We ran r2SCAN+U+rVV10 shifted to the HSE06 gap on KPbVCl₆ in P312 and found that its refractive index at long wavelengths is 1.82, its electronic permittivity is 3.33, its refractive index at 589 nm is 1.90, its birefringence at long wavelengths is 0.091, its birefringence at 589 nm is 0.137 and its onset of direct absorption at 1 per μm is 2.48 eV.